formula	symmetry	case	theory	density of states N(E) averaged over approximately E_F ± 0.4 eV [states/eV per atom]
Ti2TaRu6Al3	P-3m1	neutral missing Ti atom (V_Ti), 36-atom supercell	r2SCAN	0.642